Simulation summary

| Crystal | Space group | Case | lab value | Functional | Remark | Result |
|---|---|---|---|---|---|---|
| Ge9Si | R3m | - | - | Tersoff (force field) | - | stiffness matrix element C44 53.12 GPa; isotropic Poisson ratio (VRH) 0.202; HV (empirical estimate) 8.729 GPa; longitudinal sound velocity vl (polycrystalline) 5.529 km/s; transverse wave speed cT in a polycrystalline solid 3.378 km/s; Debye temperature ΘD from the average sound velocity 394.3 K |
| TiW4 | Fmmm, no. 69 | - | - | DFT-PBEsol | - | density of states within about 0.2 eV of the Fermi energy 0.681 states/eV per atom; Drude plasma energy ħω_p averaged over directions 6.514 eV; direction-averaged ρλ 8.156 10⁻¹⁶ Ω m² |
| ZrS2 | P-3m1, no. 164 | (0001) biaxial strain, ε = -0.75% | - | DFT (LDA) | doubtful: it includes the strain energy of another functional's geometry | strain energy Es -2.248 meV per atom |
| CrMoN2 | Pmm2, no. 25 | lattice fixed to that of WMoN2 | - | r2SCAN+rVV10 | - | density of states within about 0.2 eV of the Fermi energy 0.303 states/eV per atom; spin polarisation near the Fermi level 64.81 %; maximum site-projected spin moment 2.434 μB |
| PtPdNi2 | C2/m | - | - | BLYP | - | volume per atom 14.2 Å3/atom |
| Zn2BiBr | P3m1 | - | - | DFT (LDA) | - | frequency of the lowest Γ-point optical mode (negative values denote imaginary frequencies) 22.04 cm⁻¹ |
| Ga4Al2P3As3 | P3m1, no. 156 | - | - | DFT-PBE | without LO-TO splitting | highest phonon wavenumber at q = 0 (without LO–TO splitting) 427 cm⁻¹ |
| Sn2PF | Pmn21, no. 31 | - | - | BLYP | - | calculated Eg 0.57 eV |
| Au2Al2Se3Te | C2, no. 5 | - | - | BLYP+U | - | orientationally averaged effective hole mass (harmonic average) 0.384 m_e |
| NaHF2 | R-3m, no. 166 | - | - | HSE06@PBE | - | calculated Eg 9.15 eV |
| BaSnZr2O6 | P4/mmm, no. 123 | - | - | DFT-PBE | - | volume per atom 14.9 Å3/atom |
| Mg3P2 | Pn-3m, no. 224 | - | Mg3P2 (Ia-3): band gap = 1.6 eV (approximate value) | DFT-PBEsol | - | calculated minimum direct band gap 1.125 eV |
| ScHfMn4 | F-43m, no. 216 | - | - | PET-OMat-S (machine-learned potential) | - | bulk modulus K 133 GPa |
| HfMoS4 | - | nanosheet, +1.5% in-plane biaxial strain | - | DFT-r2SCAN | - | electron affinity (EA) 6.34 eV |
| SnHfSiO6 | P2, no. 3 | - | - | DFT-PBEsol | - | volume per atom 20.0 Å3/atom |
| W3Mo3Co7 | R3m, no. 160 | +2% [0001] uniaxial strain | - | EAM (force field) | - | volume per atom 13.7 Å3/atom |
| ZrSnSSe3 | P3m1 | +2% biaxial strain in the (0001) plane | - | PBE+D3(BJ) | - | calculated minimum direct band gap 1.004 eV |
| TiNb2TaSi4 | Pmm2 | - | - | DFT-PBEsol | - | density of states within about 0.2 eV of the Fermi energy 0.463 states/eV per atom |
| ordered PtGe0.25Si0.75 | Pm, no. 6 | (001) biaxial strain, ε = -0.5% | - | PET-OMAD-S (machine-learned potential) | - | volume per atom 15.1 Å3/atom |
| TiIrO4 | Cmmm, no. 65 | +1% [001] uniaxial strain | - | DFT-PBEsol | without LO-TO splitting | highest phonon wavenumber at q = 0 (without LO–TO splitting) 767 cm⁻¹ |
| MnRhNiSn | F-43m, no. 216 | under 15 GPa pressure | - | DFT-r2SCAN | - | density of states within about 0.2 eV of the Fermi energy 0.645 states/eV per atom; average Fermi velocity 4.607 10⁵ m/s; spin polarisation near the Fermi level -42.50 %; maximum site-projected spin moment 3.818 μB |
| LaLuY2O6 | I-42m | - | - | SevenNet-l3i5 (machine-learned potential) | without LO-TO splitting | highest phonon wavenumber at q = 0 (without LO–TO splitting) 777 cm⁻¹ |
| AlB3N4 | P-43m, no. 215 | - | - | DFT-PBEsol | - | formation enthalpy -1.12 eV atom⁻¹ |
| rhodochrosite (MnCO3) | R-3c, no. 167 | - | ordered moment = 5 μB (calcite, for Mn) | DFT (LDA) | not the ground state | maximum site-projected spin moment 4.810 μB |